Computed values

r2SCAN + one-dimensional multiphonon theory with HSE06 coupling predicts that the vacancy–N complex (VC–NC) in 4H-silicon carbide [P6<sub>3</sub>mc, no. 186] (h and k C sites, moment 0 μB for q = +3 and 1 μB for q = +2, metastable structure for q = +2) (remark: the pair isn't bound at some charges; from an extrapolated curve; other routes probably dominate; such values missed their lab check badly, and real capture can be far faster) has a direct multiphonon capture cross-section at 300 K (electron capture at charge +3) of 3.8e-21 cm².